First-principles data

rhombohedral yttrium oxyfluoride (R-3m), Co_Y center by DFT (r2SCAN) => nearest-neighbour Co–O distance, charge state +1 1.80 angstrom, Co displacement from the ideal lattice site, charge state +1 0.67 angstrom, nearest-neighbour Co–O distance, charge state 0 1.84 angstrom, Co displacement from the ideal lattice site, charge state 0 0.57 angstrom, nearest-neighbour Co–O distance, charge state -1 2.05 angstrom, Co displacement from the ideal lattice site, charge state -1 0.34 angstrom